Computed values

Crystal, Space group, Case, Theory, Result
Ti2Ag, "I4/mmm, tetragonal", "+1.5% strain along [100], no Poisson relaxation", WC, density of states within about 0.2 eV of the Fermi level 0.710 states/eV per atom; mean Fermi velocity 3.243 10⁵ m/s
HfTa4MoSi4, "P4/m, tetragonal", -, PBEsol, density of states within about 0.2 eV of the Fermi level 0.588 states/eV per atom
ScAuGa, "Imm2, orthorhombic", -, r2SCAN, density of states within about 0.2 eV of the Fermi level 0.305 states/eV per atom; energy relative to the P-6m2 structure -18.34 meV/atom
Ti4W5, P-3m1, +2% biaxial strain in the (10-10) plane, TM, density of states within about 0.2 eV of the Fermi level 1.363 states/eV per atom
BeCu2PbSe4, "I-42m, tetragonal", -, r2SCAN, density of states within about 0.2 eV of the Fermi level 0.361 states/eV per atom
Hf2TaV3C4, P-3m1, -, PBEsol, density of states within about 0.2 eV of the Fermi level 0.499 states/eV per atom; spin polarisation near the Fermi level 15.86 %; largest spin moment on one atom 0.640 μB
TcPt3O6, "Cmmm, orthorhombic", -, SOGGA, density of states within about 0.2 eV of the Fermi level 0.466 states/eV per atom
Mg3Sc4Al, "P4/mmm, tetragonal", -, HSE06, density of states within about 0.2 eV of the Fermi level 0.608 states/eV per atom; shear modulus (Hill average) 39.59 GPa; Young's modulus (Hill average) 96.83 GPa; elastic constant C11 85.24 GPa; elastic constant C12 42.18 GPa; elastic constant C13 48.42 GPa